Simulation summary

When AlAg2(110) (P4/nmm) (8.1 Å film) is calculated with GGA-PBEsol (remark: doubtful), the N(E) within ~0.2 eV of EF is 0.350 states/eV per atom.
When Mo3VTa2(101) (P4/mmm) (9.0 Å film) is calculated with HSEsol, the N(E) within ~0.2 eV of EF is 0.639 states/eV per atom.
We ran optB88-vdW on InPt2Ca2(100) (C2/c) (19.3 Å film) and found that its N(E) within ~0.2 eV of EF is 0.443 states/eV per atom.
We ran GGA-PBEsol on LaBa3O4(010) (C2/m) (9.4 Å film) and found that its N(E) within ~0.2 eV of EF is 0.354 states/eV per atom.
We ran optB88-vdW on Sn3Co2(0001) (P63/mmc) (6.3 Å film) (remark: doubtful) and found that its N(E) within ~0.2 eV of EF is 0.633 states/eV per atom.
We ran r2SCAN+rVV10 on FeTi4(100) (I4/m) (7.1 Å film) and found that its N(E) within ~0.2 eV of EF is 1.272 states/eV per atom.
We ran GAM on RhIr5(110) (Amm2) (5.8 Å film) and found that its N(E) within ~0.2 eV of EF is 1.327 states/eV per atom.
When Pt2KCsO4(010) (Amm2) (7.6 Å film) is calculated with r²SCAN, the N(E) within ~0.2 eV of EF is 0.526 states/eV per atom.
When a two-dimensional structure of MoTiSeTe3 (C2/m) (1 layer) is calculated with rVV10, the N(E) within ~0.2 eV of EF is 0.683 states/eV per atom.
We ran HSE06 on the (110) surface of MnFe2Ga (Fm-3m) (4.0 Å film) (remark: not the ground state) and found that its N(E) within ~0.2 eV of EF is 0.379 states/eV per atom, its degree of spin polarisation around EF is -30.32 % and its maximum local spin moment is 3.517 Bohr magnetons.
We ran HSE06 on a (100)-oriented film of Ga3ZnY (about 8 Å thick, with Sn for the outermost Ga) (remark: doubtful) and found that its N(E) within ~0.2 eV of EF is 0.284 states/eV per atom.
When the (101) surface of Zr4CoPd (P4/mcc) (8.2 Å film) is calculated with LDA, the N(E) within ~0.2 eV of EF is 1.167 states/eV per atom.
When SnAg2Pd3(010) (Cmmm) (18.4 Å film) is calculated with HSE06, the N(E) within ~0.2 eV of EF is 0.199 states/eV per atom.
When MoZr5(110) (P4/mmm) (7.0 Å film) is calculated with r²SCAN, the N(E) within ~0.2 eV of EF is 1.472 states/eV per atom.
When Ge3Si2C (I-4m2) is calculated with vdW-DF3-opt2, the N(E) within ~0.2 eV of EF is 0.049 states/eV per atom.
When fcc ruthenium monohydride(110) (7.0 Å film) is calculated with r2SCAN+SOC, the N(E) within ~0.2 eV of EF is 0.846 states/eV per atom.
When ZnNi2ScY(010) (Imm2) (10.4 Å film) is calculated with SOGGA, the N(E) within ~0.2 eV of EF is 0.902 states/eV per atom.
When a (0001)-oriented film of CuPt2 (about 13 Å thick, with Pd for the outermost Pt) is calculated with GGA-PBEsol, the N(E) within ~0.2 eV of EF is 0.968 states/eV per atom.
We ran HSE06 on Ga2Pd2Ba3(100) (Immm) (4.3 Å film) and found that its N(E) within ~0.2 eV of EF is 0.534 states/eV per atom.
When NiHfP(11-20) (P63/mmc) (3.7 Å film) is calculated with MS-PBEl, the N(E) within ~0.2 eV of EF is 0.759 states/eV per atom.
When InTi4GeC2(11-20) (P-6m2) (4.6 Å film) is calculated with HISS, the N(E) within ~0.2 eV of EF is 0.330 states/eV per atom.
When a (110)-oriented film of CuAgLa (about 8 Å thick (on the ordered crystal's own axes), with Sc for the outermost La) is calculated with HSE06, the N(E) within ~0.2 eV of EF is 0.547 states/eV per atom.
When iron diantimonide(001) (Pnnm) (6.2 Å film) is calculated with GGA-PBEsol (remark: doubtful: the average over energy may be far from the value at the Fermi level itself, and can even change the other way), the N(E) within ~0.2 eV of EF is 0.939 states/eV per atom.
When Ag3Pt2(101) (I4/mmm) (8.3 Å film) is calculated with HSE06, the N(E) within ~0.2 eV of EF is 0.281 states/eV per atom.
We ran r²SCAN on MgB(11-20) (R-3m) (4.7 Å film) (remark: doubtful) and found that its N(E) within ~0.2 eV of EF is 0.436 states/eV per atom.
We ran HSE06 on Rh2MgCa2 (P4/mbm) and found that its N(E) within ~0.2 eV of EF is 0.228 states/eV per atom.
When the (11-20) surface of Zr2TaMoC4 (R3m) (8.0 Å film) is calculated with r2SCAN+SOC, the N(E) within ~0.2 eV of EF is 0.305 states/eV per atom.
We ran r²SCAN on GaScY (P4/nmm) and found that its N(E) within ~0.2 eV of EF is 1.150 states/eV per atom.
We ran vdW-DF3-opt2 on Al3Cu8(100) (C2/m) (8.0 Å film) (remark: doubtful) and found that its N(E) within ~0.2 eV of EF is 0.358 states/eV per atom.
We ran LDA on a (11-20) film of Ru2Co2NiAl5 (about 8 Å thick (on the ordered crystal's own axes)) and found that its N(E) within ~0.2 eV of EF is 0.726 states/eV per atom.
We ran HSE06 on Cu2NiCo2(110) (I4mm) (5.2 Å film) (remark: doubtful: the cells may be in different spin or electronic states, so their differences needn't come from the stated change) and found that its N(E) within ~0.2 eV of EF is 0.242 states/eV per atom, its degree of spin polarisation around EF is -6.92 % and its maximum local spin moment is 2.175 Bohr magnetons.
When Fe4ScP2(100) (P42/mnm) (10.2 Å film) is calculated with HSE06, the N(E) within ~0.2 eV of EF is 0.282 states/eV per atom, the degree of spin polarisation around EF is -15.13 % and the maximum local spin moment is 3.079 Bohr magnetons.